First-principles data

Q: What does PW6B95-D3(BJ)//ωB97X-D3(BJ) give for the bimolecular gas-phase abstraction step SiH3 + NbI5 → SiH3I + NbI4 (remark: the same calculation in ωB97M-V missed its lab check on transition metals' reaction enthalpies)?
A: The reaction enthalpy at 298 K is -174.8 kJ/mol.

Q: What does HSE06 (partly with r²SCAN force constants) + T-matrix and Boltzmann transport give for Al_C in 4H-SiC in P6_3mc (4H polytype, hexagonal C site, charge state +1, 2 unpaired electrons, free-carrier scattering neglected, defect concentration 1×10²⁰ cm⁻³, T = 300 K, RTA) (remark: the same calculation in r2SCAN missed its lab check on dopants that give free carriers; the defect's scattering is probably a little low; leaves out scattering by the defect's spin or reorientation; from a small supercell, whose images affect the defect strongly)?
A: The phonon frequency (below which 50% of the heat is carried) is 2.4 THz and the phonon mean free path (below which 50% of the heat is carried) is 1900 nm.

Task: estimate the r²SCAN ΔSCF on r²SCAN+rVV10 geometries result for an O atom (bonded to Al and 2 Ru of the surface) of reacted N2O (split into N2 (on Ru) and O (on Al and Ru)) on bare RuAl(110) (coverage 1.00 per nm²) (remark: not checked against measurements; other products may be lower).
Answer: core-level O 1s binding-energy shift (relative to O bonded to N in gaseous N2O, after adding the adsorbate-free surface's work function) -7.22 eV, initial-state part of the O 1s shift (relative to O bonded to N in gaseous N2O, after adding the adsorbate-free surface's work function) -2.03 eV and final-state (screening) part of the O 1s shift (relative to O bonded to N in gaseous N2O, after adding the adsorbate-free surface's work function) -5.19 eV

Q: What does HSE06 on r²SCAN geometries give for an O atom (bonded to 1 In, 1 Ga and 2 Zn; 2.56 Å from the defect) at an O vacancy (charge +2; the missing O was bonded to 2 Ga and 2 Zn; nearest metals Ga at 2.1 Å, Zn at 2.2 Å, Zn at 2.3 Å, Ga at 2.3 Å and In at 3.4 Å) in amorphous InGaZnO4 (cooled at 3 K/ps) (remark: such values missed their lab check; a learned potential made the glass)?
A: The quadrupole coupling C_Q of ¹⁷O is -4.05 MHz.

Q: What does r2SCAN give for the C_i-H_i defect pair in Ir in Fm-3m (supercell, N_sites = 108)?
A: The C-H distance (in the most stable configuration found) is 4.70 Å.

Q: What does r²SCAN+rVV10 give for a surface O atom (bonded to Zr, and to Mo of the adsorbate; 0.8 Å above the adsorbate-free surface's top heavy atom) beside the adsorbed product of the step O-H* + MoO2Cl2 → O-MoO2Cl* + HCl on hydroxylated monoclinic ZrO2(-111), with 4.5 bridging OH per nm² (coverage 0.75 per nm²) (remark: the product may have lower forms)?
A: The bond length O-Zr is 2.21 Å and the bond length O-Mo (to the adsorbate) is 1.78 Å.

Task: estimate the r²SCAN on HSE06 geometries result for P_Si–P_Si in β-Si3N4 (charge +1, spin 1/2, about C1 symmetry, nucleus: N with 1 P at 1.69 Å and 2 Si at 1.72 to 1.76 Å, 1.69 Å from the atom with the most spin) (remark: this charge is never the stable one).
Answer: quadrupole coupling eQVzz/h of ¹⁴N -2.67 MHz and net spin on the atom (in its Voronoi cell) 0.098 electrons

Q: What does HSE06+D3(BJ)//r²SCAN+rVV10 give for Au/H/Si(100)-(2×1) (single Au adatom, one H per dimer atom) (remark: the same calculation in r2SCAN+rVV10 missed its lab check on metal adatoms)?
A: The adsorption energy from the free atom (negative if bound) is -2.074 eV.